Zr3Ni2Si3(20-21) surface [P-62m], treated as non-magnetic by r2SCAN -> work function 3.87 eV
Y2Cu2O2(OH)SeS [R-3m] by r²SCAN+D4 -> lowest plasma frequency of any direction 0.01 eV, highest plasma frequency of any direction 2.59 eV, plasma frequency along a 2.59 eV, plasma frequency along b 2.59 eV, plasma frequency along c 0.01 eV, root-mean-square Fermi velocity 3.17 10⁵ m/s
BaSrAlTaO6 [P63/mmc] by r2SCAN -> volume 12.7 Å³/atom
Fe3Ni3In2N2 [R-3m] by r2SCAN -> net moment 0.21 μB/atom
orthorhombic LaScO3 by PBEsol -> energy of formation -3.61 eV/atom
Ir2Cu2Au2Be2Al [I4/mmm] by r2SCAN -> net moment 0.00 μB/atom
YCu2ScS4 [P21/m] by r2SCAN -> density 4.15 g/cm³, energy above competing phases 19 meV/atom, cohesive energy 5.00 eV/atom
PtV2O6 [C2/c] by r²SCAN+U -> density 5.26 g/cm³, energy above competing phases 18 meV/atom
YRh2P2 [I4/mmm] by r2SCAN -> density 7.67 g/cm³, energy above competing phases 69 meV/atom, cohesive energy 5.54 eV/atom, states at Fermi level 0.43 per eV per atom
Ba12Mn23BeP24 [I222] by HSEsol -> energy of formation -1.02 eV/atom
MnFe5Si4(111) surface [Cmcm] by r2SCAN -> surface energy 1.90 J/m2
Li4CdGe2TeSe6 [Cc] by r2SCAN -> calculated band gap 1.98 eV
ScIn5GaAl5TeS17 [P1] by G0W0@r²SCAN, before the exciton -> calculated band gap by G0W0, before the exciton 3.56 eV
LiTl11Pa4F32(100) surface [Amm2] by r2SCAN -> surface energy 0.19 J/m2
Cu13Ta4Nb8O36 [C2/m] by r2SCAN -> calculated band gap 0.00 eV
zinc-blende BSb by r²SCAN+rVV10 -> shear modulus 92 GPa, Young's modulus 215 GPa
PbHfO3 [R-3], (0001) surface by r2SCAN -> semilocal ionisation energy 5.29 eV, semilocal electron affinity 1.79 eV
SiSe2 [Ibam] by HSE06 -> calculated least direct gap 3.05 eV, calculated band gap with spin-orbit coupling 2.92 eV; vs measured: SiSe2 (phase not stated): band gap 2.4 eV
Ir2Si [Fm-3m], (111) surface by r2SCAN -> work function 5.21 eV
La2Cu2Ge3(112) surface [Cmcm] by r2SCAN (remark: on (112), nearest to Ge and La) -> barrier to splitting adsorbed NH3 in r2SCAN 1.03 eV, barrier to splitting gaseous NH3 in r2SCAN 0.15 eV, energy of NH3's fragments side by side in r2SCAN -0.93 eV, transition-state energy for splitting NH3 in r2SCAN 0.15 eV
Hf2Ni [I4/mcm] by r2SCAN -> net moment 0.00 μB/atom
PbSnO4 [Pbcn] by r2SCAN -> net moment 0.00 μB/atom
KC6Sb3 [P-3m1] by r2SCAN -> volume 18.6 Å³/atom
USc6C6 [R-3] by r2SCAN -> energy of formation -0.42 eV/atom
Ni3Ru2Al6 [P-3m1] by r2SCAN -> shear modulus 112 GPa, Young's modulus 276 GPa
B-Ta2O5 by r²SCAN+rVV10 -> energy of formation -3.13 eV/atom; vs measured: Ta2O5 (phase not stated): formation enthalpy -486 kcal/mol, or -3.011 eV/atom (298 K)
Li3Ag9Te2 [P21/m], neutral Li vacancy (V_Li) by r2SCAN -> change of the net moment by a vacancy 0.00 μB
Cs2Ni(CN)4 [C2/m] by r2SCAN -> energy of formation -0.21 eV/atom
Sr2HfSiO6 [Fm-3m] by r2SCAN -> density 6.85 g/cm³, energy above competing phases 80 meV/atom, cohesive energy 6.55 eV/atom
Ba4ZnO(010) surface [Cmcm] by r2SCAN -> surface energy 0.35 J/m2
chalcopyrite MgGeSb2(110) surface by RPBE -> adsorption energy of whole CO2 in RPBE -0.10 eV
Co2BeAl [Fm-3m] by PBEsol -> volume 10.0 Å³/atom